Computed values

Mg3Ni20B6 [Fm-3m] by r²SCAN -> wavelength (dip in reflectance) 400 nm, reflectance (dip in reflectance) 45 %
tetragonal Ag1 Cu4 [P4/nmm, No. 129] by r²SCAN -> permittivity at 633 nm (ε1) -12, permittivity at 633 nm (ε2) 6.9
Sr4Sn4O11 [P1] by r²SCAN -> mean Bader basin volume (Sr) 16.5 Å³, mean Bader basin volume (Sn) 12.6 Å³, mean Bader basin volume (O) 13.9 Å³
Ca2MgPd3 [R-3m] by r²SCAN -> interband ε2 (0.5 eV) 24, interband ε2 (0.75 eV) 53, interband ε2 (1 eV) 37, interband ε2 (1.25 eV) 33, interband ε2 (1.5 eV) 24, interband ε2 (2 eV) 10
rhombohedral Mn2 Se1 Te2 [R-3m, No. 166] by r²SCAN+rVV10 -> net moment 1.6 μB per atom
Nb5Pt [Cmmm] by r²SCAN -> elastic constant (C44) 65.6 GPa, elastic constant (C55) 51.3 GPa, elastic constant (C66) 98.7 GPa
Gd2YIrAu2In3 [Amm2] by r²SCAN -> volume 23 Å³ per atom
HoGa3 [R-3m] by r²SCAN -> interband ε2 (0.5 eV) 113, interband ε2 (0.75 eV) 83, interband ε2 (1 eV) 54, interband ε2 (1.25 eV) 54, interband ε2 (1.5 eV) 49, interband ε2 (2 eV) 34
orthorhombic Au2 Ca3 Zn9 [Immm, No. 71] by r²SCAN -> states at Fermi level with spin-orbit coupling 0.35 per eV per atom
Pt2NiGa [I4/mmm] by r²SCAN -> net moment 0.0 μB per atom
tetragonal In8 La2 Ni1 [P4/mmm, No. 123] by r²SCAN -> shear modulus 30.8 GPa, Young's modulus 79.2 GPa, Poisson ratio 0.28, density 7.61 g/cm³, hydrostatic bulk modulus 61.3 GPa, universal anisotropy index 0.17
BaYPd8B2 [P6/mmm] by r²SCAN -> field gradient Vzz (Ba) 7.67 ×10²¹ V/m², field gradient's asymmetry (Ba) 0.00, quadrupole coupling size (Ba) 43.8 MHz, highest NQR line (Ba) 21.9 MHz, field gradient Vzz (Y) 8.15 ×10²¹ V/m², field gradient's asymmetry (Y) 0.00
monoclinic Ge1 Se6 Sn5 [C2/m, No. 12] by r²SCAN+rVV10 -> states at the Fermi level 0.002 per eV per atom
rhombohedral Ag1 F3 Hg1 [R3c, No. 161] by HSE -> theoretical least direct gap 1.65 eV, theoretical band gap with spin-orbit coupling 1.48 eV, theoretical least direct gap with spin-orbit coupling 1.48 eV
monoclinic C6H8KNO4 [C2/c, No. 15] by r²SCAN+rVV10 shifted to the HSE06 gap -> onset of direct absorption at 1 per μm 4.14 eV, theoretical onset above band gap 0.02 eV, onset of direct absorption at 10 per μm 4.15 eV, direct absorption at 589 nm 0.00 per μm, efficiency of an ideal solar cell 0.5 μm thick by direct absorption 0.0 %
tetragonal Cu1 Mo1 Pd6 [P4/mmm, No. 123] by r²SCAN -> interband ε2 (0.5 eV) 77, interband ε2 (0.75 eV) 69, interband ε2 (1 eV) 64, interband ε2 (1.25 eV) 56, interband ε2 (1.5 eV) 69, interband ε2 (2 eV) 34
rhombohedral N8 Pm3 Sm5 [R-3m, No. 166] by r²SCAN -> volume 16 Å³ per atom
rhombohedral Mn3 Mo2 Si1 [R-3m, No. 166] by r²SCAN -> mean Bader charge (Mo) 0.28 e, mean Bader charge (Mn) 0.02 e, mean Bader charge (Si) -0.64 e
Pd6Cu5Sb [Cmmm] by r²SCAN -> absorption of a small sphere in water (400 to 700 nm) 20 μm²/μm³, absorption of a small sphere in water (700 to 1350 nm) 4.9 μm²/μm³
monoclinic Dy1 H2 O4 Tm1 [Pm, No. 6] by r²SCAN shifted to the HSE06 gap -> refractive index at long wavelengths 1.83, electronic permittivity 3.35, refractive index at 589 nm 1.85, birefringence at long wavelengths 0.048, birefringence at 589 nm 0.049, Abbe number 53
tetragonal Ga1 In1 Ir2 [P4/mmm, No. 123] by r²SCAN -> unscreened plasma energy of free electrons 6.33 eV, least unscreened plasma energy over polarisations 5.90 eV, lowest plasmon 18.28 eV, sunlight absorbed by an opaque piece 43 %, daylight through a 10 nm film 35 %, width of hyperbolic range 0.00 eV
TiAl3-type Pd3Tl [I4/mmm] by r²SCAN -> interband ε2 (3 eV) 9.3, interband ε2 (5 eV) 5.7
triclinic C30H34O2 [P-1, No. 2] by r²SCAN+rVV10 -> distance to the next valence band 0.16 eV
monoclinic S6 Sc1 Sr2 Ta1 [P2_1/c, No. 14] by r²SCAN -> energy of formation -1.9 eV per atom